First-principles data

formula & space group & case & theory & remark & result \\
\hline
amorphous InGaO_x (In/Ga = 1/1) & - & O atom (of a hydroxyl; neighbours Ga at 1.95 Å (which has 5 O), In at 2.16 Å (5 O); H at 0.975 Å; 0.98 Å from the defect) at interstitial H (charge +1; as a hydroxyl; nearest metals Ga at 2.4 Å, Ga at 2.4 Å, In at 2.8 Å, In at 2.9 Å and Ga at 3.0 Å) & r2SCAN with half a core hole & such values missed their lab check; a learned potential made the glass; includes a lasting rearrangement of the glass & shift of the onset of the O K-edge absorption (relative to the same atom without the defect) 1.51 eV; shift of the centroid of the O K-edge absorption (relative to the same atom without the defect) 1.32 eV \\
HfO$_{2}$ (hafnium(IV) oxide) & Pca2$_{1}$ & $\mathrm{Si_{Hf}}$–$\mathrm{v_{O}}$ pair, charge -1, spin 1/2, on the O site with 3 Hf at a mean 2.10 Å, about C1 symmetry, nucleus: Hf with 6 O at 2.00 to 2.29 Å, 3.28 Å from the atom with the most spin & DD-PBE0 on HSE06 geometries & the electron may be partly the host's own & net spin on the atom (in its Voronoi cell) 0.075 electrons \\